DFT results

## Nb6Mn3O11 (niobium manganese oxide) [P-3m1], neutral Nb self-interstitial (Nb_i), 40-atom cell, chemical potentials of the pure elements
DFT-r2SCAN results
remark: not the ground state
energy of formation: 2.70 eV

## PtTeSe4, neutral Se vacancy (V_Se) (next to 1 Pt and 2 Te) in a sheet, 36-atom cell, chemical potentials of the pure elements
SG4 results
remark: doubtful: it includes the strain energy of another functional's geometry
energy of formation: 0.68 eV

## RbGeVCl6 [P312], neutral He at an interstitial site (He_i), 27-atom cell, chemical potentials of the pure elements
PET-OMat-S (machine-learned potential) results
energy of formation: 0.15 eV

## SnSi4C [Imm2], neutral Sn vacancy (V_Sn), 30-atom cell, chemical potentials of the pure elements
DFT-PBEsol results
energy of formation: 0.38 eV

## ordered In0.6Al0.4Sb [Cm], neutral antisite In on the Al sublattice (In_Al) (site 1 of 2), 30-atom cell, chemical potentials of the pure elements
PET-MAD-S 1.6 (machine-learned potential) results
energy of formation: -0.03 eV

## ZrV3Mo2N6 [P3m1], neutral Zr vacancy, 48-atom cell, from the pure elements
r2SCAN+SOC results
remark: doubtful: it includes the strain energy of another functional's geometry
energy of formation: 1.89 eV

## GaAl3As2Sb2 [R3m], neutral Al vacancy (site 3 of 3), 32-atom cell, from the pure elements
LAK results
remark: doubtful: it includes the strain energy of another functional's geometry
energy of formation: 2.49 eV

## IrCo4Al5 [Cmmm], neutral Al vacancy (next to 6 Al and 8 Co), 40-atom cell, from the pure elements
DFT (LDA) results
remark: doubtful: it includes the strain energy of another functional's geometry
energy of formation: 3.57 eV